Calculated properties

1. a-InZnO (In:Zn = 2:1), nearest metal to an H on metal at an O vacancy holding one H (charge -1; with two electrons trapped on metals): HSE06 on r2SCAN geometries (remark: such values missed their lab check; a learned potential made the glass; most sites may ionize in a larger cell; some sites aren't minima in HSE06; some sites include a lasting rearrangement of the glass; most sites are probably less stable than at charge +1) ⁶⁷Zn QCC magnitude (C_Q), avg. of 8 sites where the metal is Zn 19.4 MHz, ⁶⁷Zn C_Q magnitude (min of 8 Zn sites) 9.7 MHz, maximum magnitude of the ⁶⁷Zn quadrupolar coupling constant C_Q over 8 sites where that atom is Zn 31.5 MHz, SD (1σ) of abs(C_Q) for ⁶⁷Zn over 8 Zn sites 6.8 MHz